With r²SCAN, we obtain for Li4ZnF6 in C2/m a magnetic moment per atom of 0.00 μB per atom.
With r²SCAN, we obtain for CoCr3S6 in R-3 a largest atomic magnetic moment of 2.62 Bohr magnetons, a saturation magnetisation μ_0M_s of 0.21 T and a magnetic energy difference ΔE = E_other − EFM (lowest-energy other order) of -22 meV per magnetic atom.